First-principles data

At the SCC-DFTB+LJ (tight binding) level, C40H24S2 in P-1 (at 2 GPa) (remark: doubtful) shows a directionally averaged hole effective mass (harmonic mean) of 3.687 m₀.
According to DFT-PBEsol, SrMg2P2O8 in P-3 (remark: doubtful) has a directionally averaged hole effective mass (harmonic mean) of 4.523 m₀.
According to r²SCAN+D3(BJ), C18H4Br4N4S4 in P-1 (remark: doubtful) has a directionally averaged hole effective mass (harmonic mean) of 1.756 m₀.
At the MVS level, SrHOF in P63mc (+1.5% shear strain between [1-100] and [11-20]) (remark: doubtful) shows a directionally averaged hole effective mass (harmonic mean) of 7.830 m₀.
According to optB88-vdW, C14H8S2 in P21/c has a directionally averaged hole effective mass (harmonic mean) of 3.138 m₀.
According to WC, silver tetracyanoborate in P-43m (at 1.5 GPa) (remark: doubtful) has a directionally averaged hole effective mass (harmonic mean) of 3.637 m₀.
According to WC, LiIBr2 in P6_3/mmc has a directionally averaged hole effective mass (harmonic mean) of 1.125 m₀, a C11 of 20.00 GPa, a C12 of 7.92 GPa, a C13 of 13.26 GPa and a C33 of 95.99 GPa.
According to DFT-PBEsol, Sr2GeO2S2 in C2/m (remark: doubtful) has a directionally averaged hole effective mass (harmonic mean) of 1.105 m₀.
At the DFT-PBEsol level, Ba2LaTaO6 in R-3 (-0.75% uniaxial strain along [1-100]) (remark: doubtful) shows a directionally averaged hole effective mass (harmonic mean) of 1.471 m₀.
According to r²SCAN+D3(BJ), C6H6N2OSe2 in P2_1 (remark: doubtful) has a directionally averaged hole effective mass (harmonic mean) of 2.499 m₀.
At the DFT-PBEsol level, CaZrSO6 in P312 (remark: doubtful) shows a directionally averaged hole effective mass (harmonic mean) of 3.666 m₀.
At the GLLB-SC level, calcium molybdate in I4_1/a (at 16 GPa) (remark: doubtful) shows a directionally averaged hole effective mass (harmonic mean) of 2.526 m₀.
At the rSCAN level, PdSe2Br6 in P-1 (remark: doubtful) shows a directionally averaged hole effective mass (harmonic mean) of 1.206 m₀.
According to DFT (r2SCAN), YAP (yttrium orthoaluminate) has a directionally averaged hole effective mass (harmonic mean) of 1.048 m₀.
At the DFT-PBEsol level, yttrium aluminum indium nitride (Y2AlInN4) in Cmmm shows a directionally averaged hole effective mass (harmonic mean) of 0.441 m₀.
At the DFT (r2SCAN) level, Bi2TeO6 in Aea2 (+1.5% biaxial strain in the (001) plane) shows a directionally averaged hole effective mass (harmonic mean) of 2.999 m₀, a ΔE vs. the undeformed cell of 3.775 meV/atom and an average in-plane stress (tensile positive) of 3.327 GPa.